Simulation summary

Compound; Symmetry; Functional; Formation energy [eV atom⁻¹]; observed
YPdGa2Al4; P4/mmm; DFT (r2SCAN); -0.6; -
Sr2Ca5Sn3N2; Cmmm; DFT (r2SCAN); -0.9; -
Ba3GaSn3; C2/m; DFT (r2SCAN); -0.7; -
Cs2PdH2; I4/mmm; r²SCAN+rVV10; -0.3; -
YPd3Ga2; P6/mmm; DFT (r2SCAN); -0.8; -
CrNiAl2; P4/mmm; DFT (r2SCAN); -0.4; -
Cs2FeMoS4; Fddd; r²SCAN+rVV10; -1.1; -
Hf4BiSbP2; P-6m2; DFT (r2SCAN); -1.0; -
Zr2ZnAl; P4/mmm; DFT (r2SCAN); -0.4; -
PbSnCl4; P21/c; r²SCAN+rVV10; -1.3; -
indium(III) telluride; P61; r²SCAN+rVV10; -0.4; In2Te3 (F-43m): formation enthalpy = -191.6 kJ/mol (298.15 K)
Y11Mg9Pd4; Cmmm; DFT (r2SCAN); -0.4; -
Ba2Pt2Ge; C2/c; DFT (r2SCAN); -0.8; -
V5Mn6Ge; Cmmm; DFT (r2SCAN); -0.3; -
SrIn12Bi6; R-3; r²SCAN+rVV10; -0.1; -
Ag2InGeS4; I-4; DFT (r2SCAN); -0.3; -